DFT results

Formula; Space group; Theory; Calculated band gap [eV]
thallium neptunium selenide Tl3NpSe3; P2_1/m, monoclinic; HSE06; 0.9
intermetallic RhPt4In; C2/m, monoclinic; HSE06; 0.0